- Mo12IrPt3 in Fm-3, #202: SevenNet-0 (machine-learned potential) E_form -0.22 eV per atom
- CaGe4O4 in I41/amd, #141: MACE-MPA-0 (machine-learned potential) E_form -0.96 eV per atom
- Ni3Li in Pmm2, #25: PBEsol E_form 0.02 eV per atom
- Ru6Al5Si in Cmmm, #65: BLYP (remark: doubtful: it includes the strain energy of another functional's geometry) E_form -0.60 eV per atom
- ZnHg3Te4 in Amm2: vdW-DF E_form -0.22 eV per atom
- MoIrNi in P21/m, #11: HSE06 E_form -0.17 eV per atom
- MnWB in P4/mbm, #127: r2SCAN (remark: doubtful) E_form -0.23 eV per atom
- Rh3Co5 in Pmm2: MACE-MPA-0 (machine-learned potential) E_form 0.04 eV per atom